Simulation summary

When the (03-1) surface of In5GeSb3Te (P1) is calculated with r2SCAN+rVV10, the surface energy per unit area is 0.57 J m⁻².
When ZrSe2 (P-3m1) is calculated with r2SCAN+rVV10, the κ$_{L}$ along a at 300 K (BTE, r2SCAN) is 10.99 W/mK, the r2SCAN lattice thermal conductivity κ$_{L}$ in the b direction at 300 K from the phonon Boltzmann equation is 10.99 W/mK, the c-axis lattice thermal conductivity at 300 K from the Boltzmann transport equation with r2SCAN is 2.21 W/mK, the cutoff MFP giving half of the total lattice thermal conductivity at 300 K by the BTE with the r2SCAN meta-GGA is 52.7 nm, the lattice contribution to the thermal conductivity at 300 K (directional average, single isotope per element, r2SCAN + BTE) is 8.20 W/mK and the fractional four-phonon contribution to the inverse lifetime of heat-carrying phonons at 300 K from Boltzmann transport theory at the r2SCAN level is 6.6 %.
When Ra4OF6 (P42/nmc) is calculated with HSE, the calculated minimum direct band gap is 4.16 eV and the calculated band gap in the presence of spin-orbit coupling is 4.06 eV.
When Ca$_{3}$Ge$_{2}$O$_{7}$ (Cmc2$_{1}$) is calculated with r²SCAN, the enthalpy of formation is -2.61 eV atom⁻¹.
When Ta$_{8}$Os (I4/mmm) is calculated with r2SCAN+rVV10, the modulus of elasticity in shear is 76 GPa and the elastic modulus is 204 GPa.
When α-NaVO3 (C2/c) is calculated with r²SCAN, the theoretical density is 2.92 g/cm^3, the energy relative to competing phases is -45 meV per atom and the energy of cohesion is 5.36 eV atom⁻¹. In experiments on it, the density is 2.91 g/cm³ (α, monoclinic, single crystal, directly measured).
When Mg$_{3}$MoN$_{4}$ (Pmn2$_{1}$) is calculated with r²SCAN, the atomic volume is 12.8 Å^3/atom.
When B1 magnesium selenide is calculated with HSE06+D3, the calculated bandgap energy is 2.75 eV. In the lab, MgSe (zinc blende, F-43m) shows a band gap of 4.05 eV (300 K).
We ran r²SCAN on barium bromate (Fdd2) and found that its theoretical density is 4.00 g/cm^3, its energy relative to competing phases is 126 meV per atom and its energy of cohesion is 3.13 eV atom⁻¹.
We ran an optimally tuned hybrid (PBE-based) on orthorhombic yttrium orthoaluminate and found that its tuned SR EXX fraction is 30.5 % and its spread Ω of the Wannier function used in the optimal tuning is 1.11 Å².
When Fe$_{2}$Ir (Cmcm) is calculated with r2SCAN, with independent particles, the film extinction coefficient at 193 nm is 1.88, the Re(ñ) of the film at 193 nm is 1.16 and the thickness needed to block 193 nm light to OD 3 is 59 nm.
We ran r²SCAN on Y$_{8}$As$_{4}$S$_{3}$ (C2/m) and found that its bulk resistivity at room temperature is 47.1 μΩ-cm.
When the (20-1) surface of Y3U2Ru4 (C2/m) is calculated with r²SCAN, the WF is 2.87 eV.
When betaII-lithium iron silicate is calculated with r2SCAN+U, the maximum magnetic moment on an individual atom is 3.34 Bohr magnetons, the volume magnetization μ$_{0M}$ is 0.00 T and the magnetic energy difference ΔE = E$_{other}$ − E$_{FM}$ (lowest-energy other order) is -4 meV per magnetic atom.
When Li$_{2}$VF$_{6}$ (P4$_{2}$/mnm) is calculated with r²SCAN, the theoretical density is 3.19 g/cm^3, the energy relative to competing phases is -37 meV per atom and the energy of cohesion is 4.65 eV atom⁻¹.
We ran r2SCAN with independent particles and HSE06's gap, where absorption reaches 1 per μm on HfZr$_{2}$N$_{4}$ (Pnma) (remark: 0.33 eV above the gap) and found that its threshold energy hν for an absorption coefficient of 1 per micron is 2.29 eV.